Calculated properties

compound; space group; system; functional; remark; result
monoclinic HfO2; P21/c; Si on Hf's site next to Si on Hf's site, net spin 1 μB at charge +1 and 0 μB at charge 0; HISS; such values missed their lab check; "effective phonon energy (charge +1, along the +1/0 configuration coordinate) 29 meV; relaxation energy (charge 0, from the geometry of charge +1) 2.00 eV; Huang Rhys factor (charge 0, from the geometry of charge +1) 56; effective phonon energy (charge 0, along the +1/0 configuration coordinate) 33 meV; emission width at 0 K (electron capture at charge +1) 0.68 eV"
OH-terminated amorphous SiO2 (4.1 OH nm⁻²); -; "band of the antisymmetric C-H stretch of CH3 bonded to N (the higher in wavenumber of 2 such; 2 modes per cell) at the reacting site before the step O-H* + (O)2Hf(C5H5)(NMe2)* → (O)3Hf(C5H5)* + HNMe2 (earlier: HfCp(NMe2)3 binds at O-H and loses NMe2 as HNMe2, then the grafted group loses NMe2 as HNMe2 to another O-H), simulation cell of 1.5 nm²"; GGA-PBEsol; "not checked against measurements; one small patch, and a learned potential made the glass; rough, from few k-points"; infrared intensity (per cell, summed over both in-plane directions) 46 km/mol
adsorbed CH3 on CoAl(110) (mixed Al/Co termination, Al(CH3) precoverage 6.6 nm⁻²); -; A = 0.91 nm²; RPBE//rev-vdW-DF2; "the same calculation in rev-vdW-DF2 missed its lab check on clean surfaces; the layer rearranges into a higher form than its reference, and a lower one may exist"; "adsorption energy (negative if bound) -0.43 eV; change in adsorption energy from the clean surface (positive if weaker) 1.27 eV"
bare (111)-oriented rhodium surface; -; ordered monolayer of the sulfonic acid C6H6O3S (R-SO3H → RSO3* + ½ H2, R = phenyl); optB88-vdW on rev-vdW-DF2 geometries; "not checked against measurements; a small difference, which magnifies errors"; "reaction energy per added molecule (on going from 3.22 to 4.02 per nm², negative if favourable) -2.4 eV; reaction energy per added molecule (on going from 4.02 to 4.60 per nm², negative if favourable) -1.4 eV"
excess Rh atom dissolved in P-doped SiO2 glass with P:Si of 1:8; -; net charge +1, Fermi energy at midgap, cell average over ground-state sites; DD-PBE0 on r²SCAN geometries; "not checked against measurements; the glass is a bond-switching model"; solution energy (against a free Rh atom) -2.49 eV
Si adsorbed at the Ni termination of δ-Ni2Si(100) (b < a < c axis convention) in the presence of 3.8 pre-adsorbed SiCl per nm²; -; A = 1.05 nm²; rev-vdW-DF2; this method missed its lab check on clean surfaces; formation energy (against SiH4(g) and H2(g)) -0.73 eV
ZrC; Fm-3m; interstitial B, most stable site, B next to 3 C and 1 Zr, B taken from α-rhombohedral B; r2SCAN meta-GGA; not checked against measurements; solution energy (without zero-point energy) 2.55 eV
surface Al–CH3CH(CH2)CH3 bond scission, Al(CH3CH(CH2)CH3)3Cl* → Al(CH3CH(CH2)CH3)2Cl* + CH3CH(CH2)CH3*, on the Al-terminated (110) surface of D023 ZrAl3; -; -; RPBE//rev-vdW-DF2; the barrier may be too low, as DFT didn't follow the whole path; activation barrier from the adsorbed reactant 0.41 eV
the aqueous conversion of [Co(H3SiO4)2(H2O)4]⁺ (octahedral, singlet, ligand bound by 2 O, protonated at O ×6) to [Co(H3SiO4)2(H2O)4]⁺ (octahedral, quintet, ligand bound by 2 O, protonated at O ×6); -; ligand, in any protonation state: silicate; ωB97M-V/SMD//B3LYP-D4 with 12 explicit outer waters and a learned potential's vibrations; "not checked against measurements; unsure by about 10 kJ/mol"; standard Gibbs energy change at 25 °C 21.0 kJ/mol
MoC; P-6m2; Ca on Mo's site, rich limits set by the pure elements or spontaneous vacancies, ignoring other compounds; PBEsol on r²SCAN geometries; not checked against measurements; "solution energy (Mo-rich, Ca from bulk Ca) 5.29 eV; solution energy (C-rich, Ca from bulk Ca) 4.84 eV"
GaInZnO4; #160; substitutional silver on the zinc site (Ag_{Zn}), ordered model, q = +1, n_def = 1×10²⁰ cm⁻³, without phonon-carrier scattering; PBEsol (partly with r²SCAN force constants) + T-matrix and Boltzmann transport; "the same calculation in r2SCAN missed its lab check on dopants that give free carriers; the real, disordered material conducts heat much less well"; "mean phonon-defect scattering rate from the mass change alone (0.5 THz) 0.0025 ns⁻¹; mean phonon-defect scattering rate from the mass change alone (1 THz) 0.048 ns⁻¹; mean phonon-defect scattering rate from the mass change alone (1.5 THz) 0.34 ns⁻¹; mean phonon-defect scattering rate from the mass change alone (2 THz) 2.1 ns⁻¹; mean phonon-defect scattering rate from the mass change alone (3 THz) 25 ns⁻¹; mean phonon-defect scattering rate from the mass change alone (4 THz) 26 ns⁻¹"
zinc-blende GaAs; F-43m; Ga on As's site next to S on As's site, charge 0, spin 1/2, about C1 symmetry, nucleus: As with 4 Ga at 2.45 to 2.51 Å, 3.95 Å from the atom with the most spin; HSE06 hybrid DFT; "sensitive to the k-mesh; the sign means little, as η is near 1"; "quadrupole coupling eQVzz/h of ⁷⁵As -12.9 MHz; field-gradient asymmetry η 0.90"
NiSi2; #225; freestanding 1.24-nm-thick (111)-oriented thin film, 12-atomic-layer slab, Si-terminated on both sides, unrelaxed spacing of 0.78 Å to the subsurface Ni layer, ordered N adlayer (8 atoms/nm²) on the top surface, T = 300 K, transport along [10-1], projected onto atomic spheres; r2SCAN meta-GGA; the adsorbed layer is unstable against desorbing as molecules; share of the ballistic conductance (layer 12 from the top, Si) 8.6 %
clean (110)-oriented molybdenum surface; -; one impact of a neutral 50 eV Ar atom, normally incident, aimed 1.56 Å from one top-layer Mo atom and 1.68 Å from another, substrate temperature 0 K, depths relative to the highest substrate atom, negative above it; r²SCAN molecular dynamics; one trajectory, not a mean; kinetic energy of the projectile (at 134 fs) 6.62 eV
O vacancy with 2 N in place of 2 O beside it near the interface of amorphous Al2O3 on β-Ga2O3(-201); -; β-Ga2O3, d = 1.1 Å from interface 1; r2SCAN meta-GGA; "one site in one model; a metastable level in HSE06; involves a charge at which two N have bonded as N2 or its anion; the defect moves or rebonds away from this site; includes a wider rearrangement of the stack; a broken-symmetry spin state; the same calculation in HSE06 missed its lab check"; transition level above valence band of β-Ga2O3 (+3/+2) 0.41 eV
fluorinated m-HfO2(-111) with 18.3 F/nm²; -; "reaction Hf* + 4 F* + NH3(g) → Hf vacancy + HfF4(NH3)(g) at a top Hf atom (originally bonded to 6 F; already out on the surface, 6.3 Å from its lattice site), reconstructed surface, 1.31 nm² cell"; rev-vdW-DF2//r²SCAN+rVV10; "not checked against measurements; the surface has many rebuilt forms, and lower ones may exist; the surface is metastable, as it has a lower form"; overall reaction energy per atom removed 1.03 eV
V on Ta's site in amorphous Ta50Si20N30; -; mean over sites; r2SCAN meta-GGA; a learned potential made the glass; "Bader charge of V 1.06 e; Bader volume of V 10.9 Å³; magnetic moment of V 0.7 μB; distance from V to its nearest atom 2.01 Å"
H-terminated Si(111) (apart from the reaction site); -; band of the Si-H stretch of SiH bonded to three Si (2 modes per cell) beside the reacting site before the step SiHCl3(g) → SiHCl2* + Cl* (at two neighbouring top atoms (bare Si and bare Si)), simulation cell of 1.2 nm²; GGA-PBEsol; -; mean length of the stretching bonds 1.508 Å
hexagonal La2O3; -; substitutional copper on the lanthanum site (Cu_{La}), charge +2, spin 1, about C1 symmetry, nucleus: La with 7 O at 2.34 to 2.81 Å, 2.72 Å from the atom with the most spin, mean of 2 alike; HSE06 hybrid DFT; "a lower, rearranged state exists; the isotropic part lacks core polarization"; "isotropic ¹³⁹La hyperfine coupling a -6.48 MHz; axial ¹³⁹La hyperfine coupling b (A∥ = a + 2b) -0.65 MHz"
γ-InSe (R3m) doped with P on 6.25% of the Se sites (1.1×10²¹ cm⁻³); -; 3D bulk layered phase, charge-neutral ordered dopants, site bonded to 3 In, lower half of its layer along z, undoped r2SCAN+rVV10 cell, 3m dopant site, no spin-orbit; TASK on r²SCAN+rVV10 geometries; "the same calculation in HSE06 missed its lab check; another form is close in energy, and other methods may prefer it"; "optical effective mass along c (undoped host with as many holes in rigid bands) 0.356 m_e; optical effective mass perpendicular to c (undoped host with as many holes in rigid bands) 1.32 m_e"
Al2Au; #225; substitutional nickel on the gold site (Ni_{Au}), element-rich limits at μi = μi(pure element) or where a vacancy formation energy reaches zero, other compounds neglected; RPBE on r²SCAN geometries; not checked against measurements; "solution energy (Au-rich, Ni from bulk Ni) -0.19 eV; solution energy (Al-rich, Ni from bulk Ni) -1.44 eV"
amorphous phase of In-Ga-Zn-O with 2:1:3 cation stoichiometry; -; "O atom (bonded to 3 In and 1 Zn; to 3 In without the defect; 3.10 Å from the defect) at interstitial H (charge -1; as a hydroxyl; nearest metals Zn at 2.5 Å, Zn at 2.6 Å, In at 2.8 Å, Ga at 3.0 Å and In at 3.2 Å)"; LAK on r²SCAN geometries; "such values missed their lab check; a learned potential made the glass; it may ionize in a larger cell; metals trap two of the electrons, and in HSE06 such forms are almost never as stable as charge +1; includes a lasting rearrangement of the glass; the sign means little, as η is near 1"; quadrupole coupling C_Q of ¹⁷O 2.16 MHz
Si(001)–Al2O3 interface; -; "O atom (bonded to 1 Si at 1.80 Å and 2 Al at 1.84 to 1.95 Å; 1.8 Å from the defect's centre; 1.6 Å into the amorphous Al2O3 from the interface) at a Si dangling bond (backed by two Si and one O) (charge +1; 0.1 Å into the Si from the interface) in a stack"; PBEsol ΔSCF on HSE06 geometries; "atoms' shifts narrowly missed their lab check; one small model of the interface"; "core-level O 1s binding-energy shift (relative to the mean line inside the amorphous Al2O3 without the defect) 0.92 eV; initial-state part of the O 1s shift (relative to the mean line inside the amorphous Al2O3 without the defect) 1.80 eV; final-state (screening) part of the O 1s shift (relative to the mean line inside the amorphous Al2O3 without the defect) -0.88 eV"
amorphous gallium-zinc oxide (1:5 Ga:Zn); -; "O atom (bonded to 3 Zn; 2.73 Å from the defect) at an O vacancy with one H 2.6 Å away (charge -1; as H on metal; the missing O was bonded to 1 Ga and 2 Zn; the metals nearest to the vacant site are Zn at 1.4 Å, Zn at 1.5 Å, Zn at 1.8 Å, Ga at 2.5 Å and Zn at 2.9 Å)"; r2SCAN meta-GGA; "not checked against measurements; a learned potential made the glass; it may ionize in a larger cell; metals trap two of the electrons, and in HSE06 such forms are almost never as stable as charge +1; without the cell's charged background, about 0.2 eV higher per unit of positive charge; with the core hole its sign may differ"; "initial-state O 1s binding-energy shift (relative to its element's mean in the defect-free film) -0.62 eV; initial-state O 1s binding-energy shift (relative to the same atom without the defect) -0.21 eV"